First-principles data

| crystal | space group | system | method | remark | result |
|---|---|---|---|---|---|
| MoS3SeW | #2 | Sb dopant on a Mo site, on 1 of 4 sublattice sites | rVV10 | doubtful: it relaxed to a cell whose proportions differ from the given one's by over 8% | net spin magnetization integrated over the cell 0.125 μB; largest atomic spin magnetic moment 0.058 μB |
| O2Si | #15 | vanadium dopant on a Si site (site 1 of 2), x_V = 8.33% | DFT (PBEsol) | - | net spin magnetization integrated over the cell 1 μB; largest atomic spin magnetic moment 0.749 μB |
| P3Sr2Zn2 | #2 | Sn dopant on a P site (4-fold site), on 1 of 12 sublattice sites | r²SCAN+rVV10 | doubtful | net spin magnetization integrated over the cell 0.222 μB; largest atomic spin magnetic moment 0.038 μB |
| CsGdS2 | #194 | Cl dopant on a S site, on 1 of 16 sublattice sites | DFT (PBEsol) | doubtful | net spin magnetization integrated over the cell 55.8 μB; largest atomic spin magnetic moment 6.907 μB |
| orthorhombic perovskite GaO3Y | - | Sr dopant on an Y site, on 1 of 8 sublattice sites | DFT (r2SCAN) | - | net spin magnetization integrated over the cell 1 μB; largest atomic spin magnetic moment 0.183 μB |
| LuBi2O4At | P4/mmm | Mg substituting for Bi, 1 in 8 | DFT (r2SCAN) | doubtful | net spin magnetization integrated over the cell 0.333 μB; largest atomic spin magnetic moment 0.085 μB |
| ilmenite-type ZnGeO3 | R-3 | Rh substituting for Zn, 1 in 8 | DFT (PBEsol) | - | net spin magnetization integrated over the cell 0.926 μB; largest atomic spin magnetic moment 0.595 μB |
| Rb2TlInI4 | P2/m | Se substituting for I (next to 2 In, 3 Rb and 1 Tl), 1 in 16 | DFT (r2SCAN) | - | net spin magnetization integrated over the cell 1 μB; largest atomic spin magnetic moment 0.220 μB |
| CdO6Zn5 | #21 | neutral Zn vacancy (site 2 of 3), supercell size: 24 atoms | MS-B86bl | - | net spin magnetization integrated over the cell 2 μB; largest atomic spin magnetic moment 0.373 μB |
| A-type Y2O3 | P-3m1 | Ba substituting for Y, 1 in 18 | RS-DDH | - | net spin magnetization integrated over the cell 1 μB; largest atomic spin magnetic moment 0.319 μB |
| beta-O2Pb | - | Mg dopant on a Pb site, x_Mg = 25% | HSEsol | - | net spin magnetization integrated over the cell 2 μB; largest atomic spin magnetic moment 0.424 μB |
| CaWO4 | I41/a | Y substituting for Ca, 25% Y | PBEsol+SOC | - | net spin magnetization integrated over the cell 0.965 μB; largest atomic spin magnetic moment 0.278 μB; maximum absolute m_orb over all atomic sites 0.005 μB |
| ClF6K | #148 | Se dopant on a Cl site, on 1 of 4 sublattice sites | DFT (LDA) | - | net spin magnetization integrated over the cell 1 μB; largest atomic spin magnetic moment 0.184 μB |
| MoO2Cl2 | - | F substituting for O (site 2 of 2) in a sheet, 1 in 8 | DFT (r2SCAN) | - | net spin magnetization integrated over the cell 1 μB |
| ClRb | #160 | Se dopant on a Cl site (site 2 of 2), on 1 of 14 sublattice sites | r²SCAN+D4 | - | net spin magnetization integrated over the cell 1 μB; largest atomic spin magnetic moment 0.817 μB |
| Mg2NiO3 | #164 | neutral O vacancy (next to 3 Mg and 3 Ni), supercell size: 54 atoms | DFT (PBEsol) | - | net spin magnetization integrated over the cell 16 μB; largest atomic spin magnetic moment 1.550 μB |